[DFT-r2SCAN] Ti3C2Si MAX phase: formation energy = -1.0 eV/atom
[rev-vdW-DF2] ordered GeS0.25Se0.75 (Pm, no. 6): formation energy = -0.3 eV/atom
[DFT-PBEsol] Ti3TaNb2C6 (P-6m2): formation energy = -0.1 eV/atom
[DFT-PBE] ordered Ga0.5InAl0.5O3 (R3, no. 146) (remark: doubtful: it includes the strain energy of another functional's geometry): formation energy = -1.9 eV/atom
[DFT (LDA)] RuCoIr2Si8 (P2/m, no. 10): formation energy = -0.5 eV/atom
[DFT-PBE] VSiC2 (P-4m2): formation energy = 0.1 eV/atom
[DFT-r2SCAN] GeSi2O6 (C222) (remark: doubtful: it includes the strain energy of another functional's geometry): formation energy = -2.6 eV/atom
[WC] KLiO (F-43m, no. 216): formation energy = -1.2 eV/atom
[PET-OMat-S (machine-learned potential)] RuPdGeSi (P21, no. 4): formation energy = -0.4 eV/atom
[DFT-r2SCAN] TaNbO5 (I4mm, no. 107): formation energy = -2.8 eV/atom
[DFT-PBE] TaNiSi (F-43m) (remark: doubtful: it includes the strain energy of another functional's geometry): formation energy = -0.3 eV/atom
[DFT-PBEsol] Fe6Co5Pd (Pmmm): formation energy = 0.0 eV/atom
[DFT-PBEsol] GaBPAs (R3m, no. 160): formation energy = -0.1 eV/atom
[PET-OMAD-S (machine-learned potential)] GaSc2N3 (P3m1, no. 156): formation energy = -1.4 eV/atom
[PET-OMat-S (machine-learned potential)] ordered W0.5Mo0.5N (P-3m1, no. 164): formation energy = -0.4 eV/atom
[DFT-PBEsol] MgAgZnSi (F-43m, no. 216): formation energy = 0.1 eV/atom
[rev-vdW-DF2] ordered PdSe1.5S0.5 (P21, no. 4): formation energy = -0.3 eV/atom
[PET-OMat-S (machine-learned potential)] ordered Sn0.5Ge0.5Sb4Se7 (P2/m, no. 10) (remark: doubtful: it includes the strain energy of another functional's geometry): formation energy = -0.3 eV/atom
[DFT (LDA)] Ti2VCu3 (P3m1, no. 156): formation energy = 0.1 eV/atom
[MACE-MPA-0 (machine-learned potential)] Zr2Si3C5 (R3m, no. 160): formation energy = 0.0 eV/atom
[DFT-PBE] CdHg4Se5 (I-4m2): formation energy = -0.3 eV/atom
[DFT-PBEsol] ordered CdGe0.5Si0.5O3 (R3, no. 146): formation energy = -1.8 eV/atom
[DFT-PBE] Zr3NiSi4 (Pm) (remark: doubtful: it includes the strain energy of another functional's geometry): formation energy = -0.6 eV/atom
[DFT-PBEsol] CuCoPtNi (Pmmm, no. 47): formation energy = 0.0 eV/atom